We ran SevenNet-l3i5+D3(BJ) (machine-learned potential) on cubic Rb₄Ca₃CdCl₁₂ (Im3̄m) and found that its shear modulus (Hill average) is 13.21 GPa, its Young's modulus (Hill average) is 34.22 GPa, its highest zone-centre vibration of the computed cell is 280.2 cm⁻¹, its Poisson's ratio (Hill average) is 0.295, its longitudinal speed of sound in a polycrystal is 4.064 km/s and its transverse speed of sound in a polycrystal is 2.190 km/s.

We ran LDA on cubic Pb₄SeS₃ (Pm3̄m) and found that its highest zone-centre vibration of the computed cell is 121.3 cm⁻¹.

We ran PET-OMat-S (machine-learned potential) on a 2D sheet of Sn₃GeC₄ (remark: doubtful: the cell and its end members may not have kept one structure) and found that its energy of mixing from GeC and SnC as such sheets is 31.74 meV/atom.

We ran PBEsol on trigonal GaAlBi₂ (P3m1) and found that its lattice constant a is 4.472 Å, its lattice constant c is 7.357 Å, its density is 6.707 g/cm³, its mean distance to the nearest neighbour is 2.742 Å and its shortest distance between two atoms is 2.742 Å.